With DFT-PBE, we obtain for TiSiC2 in P3m1 (-1.2% biaxial strain in the (0001) plane) (remark: doubtful) a directionally averaged hole effective mass (harmonic mean) of 0.854 mₑ.
With PBEsol+D3(BJ), we obtain for Ga4Se3S in P3m1 (+1% uniaxial strain along [1-100]) a directionally averaged hole effective mass (harmonic mean) of 0.218 mₑ.
With DFT-PBE, we obtain for Sr2OI2 in Cmmm (remark: doubtful) a directionally averaged hole effective mass (harmonic mean) of 0.569 mₑ.
With DFT-PBE, we obtain for GeSiO4 in C222_1 (+1% uniaxial strain along [001]) a directionally averaged hole effective mass (harmonic mean) of 2.578 mₑ.
With MS2, we obtain for Mg2PbSe2S in Cmc21 a directionally averaged hole effective mass (harmonic mean) of 1.209 mₑ.
Calculations on TaVO5 in P21/m (+1.5% biaxial strain in the (010) plane) with DFT-PBEsol yield a directionally averaged hole effective mass (harmonic mean) of 2.571 mₑ, a strain-induced change in total energy of 4.344 meV per atom and an avg. in-plane stress (+ = tension) of 3.739 GPa.
With r2SCAN+D3(BJ)-ATM, we obtain for Sc2AlGaN4 in Cm a directionally averaged hole effective mass (harmonic mean) of 0.454 mₑ.
Calculations on SrSi6N8 in Imm2 (-3% uniaxial strain along [001]) with DFT-r2SCAN (remark: doubtful) yield a directionally averaged hole effective mass (harmonic mean) of 1.675 mₑ.
With GLLB-SC, we obtain for Ga3P2As in P3m1 (+0.8% biaxial strain in the (0001) plane) a directionally averaged hole effective mass (harmonic mean) of 0.196 mₑ.
With DFT-PBE, we obtain for berlinite AlPO4 in P3121 (+1% biaxial strain in the (0001) plane) (remark: doubtful) a directionally averaged hole effective mass (harmonic mean) of 3.853 mₑ.
Calculations on GaAlO3 in Cm (+0.75% biaxial strain in the (100) plane) with DFT-PBEsol yield a directionally averaged hole effective mass (harmonic mean) of 3.382 mₑ, a strain-induced change in total energy of 0.847 meV per atom and an avg. in-plane stress (+ = tension) of 1.984 GPa.
Calculations on Pb6S5Se in P2/m with DFT-r2SCAN (remark: doubtful) yield a directionally averaged hole effective mass (harmonic mean) of 0.143 mₑ.